{"compound": "ZnS", "space_group": "F-43m", "system": "intrinsic stacking fault on (111), under 3% compressive strain along the plane's normal, counting the work against that constant stress, repeated every 51 Å", "method": "r2SCAN meta-GGA", "remark": "not checked against measurements; a shift away from the gap comes only from the repetition", "calculated bandgap narrowing [eV]": -0.020, "VBM shift relative to the perfect crystal [eV]": -0.008, "conduction band offset relative to the perfect crystal (positive upward) [eV]": 0.012}